When Zr8C5 [R-3m] is calculated with r2SCAN meta-GGA, the states at the Fermi level per eV per atom of its element (Zr 4d) is 0.43 and the states at the Fermi level per eV per atom of its element (C 2p) is 0.055.

When SrPdGaSn [R3m] is calculated with r2SCAN meta-GGA, the electrons per atom (filled shells, Sn 5s) is 1.5, the band centre from the Fermi level (filled shells, Sn 5s) is -7.11 eV, the electrons per atom (filled shells, Sn 5p) is 2.9 and the band centre from the Fermi level (filled shells, Sn 5p) is -2.42 eV.

When CaLa₃Y₃Se₈ (calcium lanthanum yttrium selenide) [R3̄m] is calculated with r2SCAN+rVV10, the shear modulus is 38.3 GPa, the Young's modulus is 96.8 GPa, the Poisson ratio is 0.27, the density is 5.51 g/cm³, the hydrostatic bulk modulus is 68.9 GPa and the universal anisotropy index is 1.7.

When Li₃Co₃FeO₈ (lithium cobalt iron oxide) [C2/m] is calculated with r2SCAN+U, the magnetic moment is 0.00 μB per atom.

We ran r2SCAN+rVV10 on NaSr2LaSe4 [P2/m] and found that its computed least direct gap is 1.83 eV.

When Ta₇Mo₅ intermetallic [Cmmm] is calculated with r2SCAN meta-GGA, the plasma frequency is 6.52 eV, the rms Fermi velocity is 6.05 ×10⁵ m/s, the resistivity times mean free path is 7.56 ×10⁻¹⁶ Ω m², the lowest plasma frequency is 5.21 eV, the highest plasma frequency is 7.17 eV and the resistivity times mean free path along best axis is 6.15 ×10⁻¹⁶ Ω m².

When Ba₂Ag₄Ga₃Sn intermetallic [P4̄m2] is calculated with r2SCAN meta-GGA, the unscreened plasma energy of free electrons is 4.05 eV, the least unscreened plasma energy over polarisations is 1.90 eV, the lowest plasmon is 10.49 eV, the plasmonic quality −ε1/ε2 at 633 nm is 0.67, the sunlight absorbed by an opaque piece is 34 % and the daylight through a 10 nm film is 31 %.

When Ir₂PdZn₉ intermetallic [P4/mmm] is calculated with r2SCAN meta-GGA, the colour CIELAB (L*) is 80, the colour CIELAB (a*) is 7, the colour CIELAB (b*) is 16 and the colour CIELAB (C*) is 17.